compound  case  theory  remark  defect formation energy at the boundary minus that of the same defect in bulk RuAl [eV]
diffusion of the interstitial F along the Σ9 (221)[1-10] symmetric tilt grain boundary in CsCl-type RuAl  -  RPBE  not checked against measurements  -2.50
diffusion of the Ru self-interstitial along the coincidence interface of RuAl(110) with Ti-terminated TiN(111)  matched at 13:21 surface cells, rotated by 11.3°, TiN strained by 1.7% and -1.2%  PBEsol  the same calculation in r2SCAN missed its lab check; an idealized interface  -2.03